DFT results

Formula	Symmetry	Method	Result
La2Ni3Ga5	Ibam	r2SCAN	N_5d(EF) of La in states/(eV·La atom) 0.56; N_4f(EF) of La in states/(eV·La atom) 0.072; N_3d(EF) of Ni in states/(eV·Ni atom) 0.50; N_4s(EF) of Ga in states/(eV·Ga atom) 0.032; N_4p(EF) of Ga in states/(eV·Ga atom) 0.31
Zr₄GaC₂Bi	P6̄m2	r2SCAN	N_4d(EF) of Zr in states/(eV·Zr atom) 0.39; N_4s(EF) of Ga in states/(eV·Ga atom) 0.018; N_4p(EF) of Ga in states/(eV·Ga atom) 0.14; N_2p(EF) of C in states/(eV·C atom) 0.043; N_6s(EF) of Bi in states/(eV·Bi atom) 0.020; N_6p(EF) of Bi in states/(eV·Bi atom) 0.39
Y8C3OS4	R-3m	r2SCAN	N_4d(EF) of Y in states/(eV·Y atom) 0.34; N_2p(EF) of C in states/(eV·C atom) 0.069; N_2p(EF) of O in states/(eV·O atom) 0.031; N_3p(EF) of S in states/(eV·S atom) 0.046
Ag₄Br₃Cl₂	C2/c	r2SCAN+rVV10	N_4d(EF) of Ag in states/(eV·Ag atom) 0.69; N_4p(EF) of Br in states/(eV·Br atom) 0.96; N_3p(EF) of Cl in states/(eV·Cl atom) 0.64